{"compound": "monoclinic InAgSe2O8", "space_group": "#12", "method": "GGA-PBEsol", "remark": "doubtful", "reciprocal of the direction-averaged inverse hole effective mass [m_0]": 3.275}
{"compound": "γ-H4NBr", "system": "nanosheet, 2 ML", "method": "rev-vdW-DF2", "reciprocal of the direction-averaged inverse hole effective mass [m_0]": 7.057}
{"compound": "orthorhombic Cu2Sc2Ba2TeSe5", "space_group": "#38", "method": "r²SCAN", "reciprocal of the direction-averaged inverse hole effective mass [m_0]": 0.443, "ΔH_mix relative to BaScCuTe3 (Cmcm) and BaScCuSe3 (Cmcm) [meV/atom]": 21.02}
{"compound": "rhombohedral Zr4S3OH4Br4", "space_group": "#160", "method": "r2SCAN+D3(BJ)", "reciprocal of the direction-averaged inverse hole effective mass [m_0]": 1.231, "ΔH_mix relative to ZrSHBr (R3m) and ZrOHBr (R3m) [meV/atom]": 5.194}
{"compound": "monoclinic Al2GaAsSb2", "space_group": "#8", "method": "WC", "reciprocal of the direction-averaged inverse hole effective mass [m_0]": 0.140}
{"compound": "tetragonal Li6S2Se", "space_group": "#139", "method": "vdW-DF", "reciprocal of the direction-averaged inverse hole effective mass [m_0]": 0.773}
{"compound": "monoclinic ZrHf2S2Se4", "space_group": "#12", "system": "nanosheet, 2 ML", "method": "GLLB-SC", "reciprocal of the direction-averaged inverse hole effective mass [m_0]": 0.237}
{"compound": "monoclinic NbTlOBr4", "space_group": "#5", "system": "nanosheet, 2 ML", "method": "optB88-vdW", "reciprocal of the direction-averaged inverse hole effective mass [m_0]": 0.545}
{"compound": "monoclinic SiC3O8", "space_group": "#5", "method": "r²SCAN", "remark": "doubtful", "reciprocal of the direction-averaged inverse hole effective mass [m_0]": 2.805}
{"compound": "tetragonal AuK5I4", "space_group": "#139", "method": "r²SCAN", "reciprocal of the direction-averaged inverse hole effective mass [m_0]": 7.889}
{"compound": "rhombohedral KFrI2", "space_group": "#166", "method": "TPSS", "reciprocal of the direction-averaged inverse hole effective mass [m_0]": 1.273}
{"compound": "monoclinic W2SeTe3", "space_group": "#10", "system": "nanosheet, 4 ML", "method": "rVV10", "reciprocal of the direction-averaged inverse hole effective mass [m_0]": 1.404}
{"compound": "triclinic GaAl3P2As2", "space_group": "#2", "method": "HSEsol", "reciprocal of the direction-averaged inverse hole effective mass [m_0]": 0.214}
{"compound": "ScBi3S6", "space_group": "P21/m", "method": "GGA-PBEsol", "reciprocal of the direction-averaged inverse hole effective mass [m_0]": 1.121, "Voigt–Reuss–Hill shear modulus [GPa]": 14.59, "E_VRH [GPa]": 39.69, "Hill-averaged Poisson ratio": 0.361, "longitudinal sound speed in the polycrystalline material [km s⁻¹]": 3.317}
{"compound": "monoclinic HgK2Te2", "space_group": "#12", "method": "r2SCAN+D3(BJ)-ATM", "remark": "doubtful: it relaxed to a cell whose proportions differ from the given one's by over 8%", "reciprocal of the direction-averaged inverse hole effective mass [m_0]": 1.647}
{"compound": "monoclinic Cr3Rb2CsSe6", "space_group": "#8", "method": "r²SCAN", "remark": "doubtful", "reciprocal of the direction-averaged inverse hole effective mass [m_0]": 0.917}